Calculated properties

crystal & space group & case & theory & remark & result & observed \\
\hline
ordered InP₀.₅As₀.₅ & Pmm2 & neutral indium monovacancy (site 3 of 5), 32-atom simulation cell, with respect to the elemental phases & N12 & doubtful & energy of formation 3.41 eV & - \\
ordered Sn₀.₅Ge₀.₅ & P6₃mc & (101̄0)-oriented surface, H-terminated 15.0 Å slab & HSE06 hybrid DFT & - & calculated Eg (direct) 0.743 eV & - \\
Y₂CoAl & P4/mmm & silicon substitutional on aluminum, 1 out of 8 & DFT (PBEsol) & - & electronic density of states near the Fermi level (within about 0.4 eV) 0.588 states/eV per atom; spin polarization near the Fermi level 1.64 %; total magnetic moment per cell 4.937 Bohr magnetons; largest atomic spin magnetic moment 0.946 Bohr magnetons & - \\
Ba₂YPd₃Sb₄ & C222 & lead substitutional on antimony (site 2 of 3), 1 out of 12 & r2SCAN meta-GGA & - & ΔE_sub 0.50 eV & - \\
PdPt3Si8 & C2/m & - & AM05 & doubtful: it includes the strain energy of another functional's geometry & mixing enthalpy with respect to Pnnm PtSi₂ and Pnnm PdSi₂ -0.214 meV atom⁻¹ & - \\
HfZrNb2N4 & P3m1 & (11-20) surface, 7.6 Å film & r2SCAN meta-GGA & - & electronic density of states near the Fermi level (within about 0.2 eV) 0.516 states/eV per atom & - \\
hcp Au & - & (112̄0)-oriented surface, 4.3 Å slab & DFT (PBEsol) & doubtful & E_surf 1.23 J/m2 & Au (Fm-3m): mean surface energy 1.35 J/m² \\
ZrBrCl & - & neutral antisite bromine on the chlorine sublattice in a sheet, periodic cell with 36 atoms & HISS & - & calculated widest band gap in the vicinity of the Fermi level 1.206 eV; calculated HOMO-LUMO gap 1.206 eV & - \\